Simulation summary

The initial uptake of MoCl5 after the inhibitor (dimethylamino)trimethylsilane (100 Pa; a full layer wherever it stays) on bare Mo(110) as against amorphous SiO2 with 4.1 × 10¹⁴ OH/cm² (precursor supplied at 10 Pa) was studied in transition-state theory on r²SCAN+rVV10 (no better than guessing on published processes) (remark: this method missed its lab check on sticking probabilities; first steps on ideal surfaces, not a film's selectivity; one patch of a glass that a learned potential made; the slab has a lower form; this approach missed its lab check on selectivity; uptake on Mo(110) may be too high), where its log10 of the uptake rate ratio of Mo(110) to SiO2 at 250 °C equals 16.2.